As measured, Cs2HgSn3S8 (P212121) has a band gap of 2.72 eV (orthorhombic). We ran TASK on Cs$_{2}$HgSn$_{3}$S$_{8}$ [P2$_{1}$2$_{1}$2$_{1}$, orthorhombic] (r2SCAN+rVV10 optimized structure) and found that its computed band gap is 2.71 eV.